DFT results

When Be on Rh's site in Rh (Fm-3m) is calculated with RPBE on r²SCAN geometries (remark: not checked against measurements), the Be defect formation energy (reference: elemental bulk Be) is -0.39 eV.
We ran r²SCAN+rVV10 on WSe2 (P63/mmc) (2H polytype, in shear on (10-10) along [-12-10], other stresses relaxed) (remark: this method missed its lab check) and found that its theoretical shear strength at the first true-stress peak is 10.3 GPa and its normalized ideal shear strength τ$_{max}$/G is 0.128.